Computed values

Compound & Space group & Case & Theory & Result \\
\hline
barium copper arsenide (BaCu$_2$As$_2$) & I4/mmm, tetragonal & (001) face, slab: large & r²SCAN & Cl adsorption energy (r2SCAN) -1.96 eV \\
Mg$_2$Cu intermetallic & Fddd, orthorhombic & - & r²SCAN & Cl adsorption energy (r2SCAN) -2.08 eV \\
gadolinium cobalt boride (GdCo$_{12}$B$_6$) & R$\bar{3}$m, rhombohedral & (02$\bar{2}$1) face & r²SCAN & Cl adsorption energy (r2SCAN) -2.378 eV \\
Mo2Co21B6 & Fm-3m & (111) surface & r²SCAN & Cl adsorption energy (r2SCAN) -1.824 eV \\
Ni$_2$Zn$_{13}$ intermetallic & P$\bar{1}$, triclinic & - & r²SCAN & Cl adsorption energy (r2SCAN) -1.58 eV; difference in adsorption energy (Cl minus OH) at the r2SCAN level -0.712 eV \\
(001)-oriented TiAsTe surface & Immm, orthorhombic & slab: large & r²SCAN & Cl adsorption energy (r2SCAN) -1.694 eV \\
(130)-oriented Ti$_3$SiN surface & Cmcm, orthorhombic & - & r²SCAN & Cl adsorption energy (r2SCAN) -2.913 eV \\
titanium copper phosphide (TiCu$_2$P) & I4$_1$/amd, tetragonal & - & r²SCAN & Cl adsorption energy (r2SCAN) -1.555 eV \\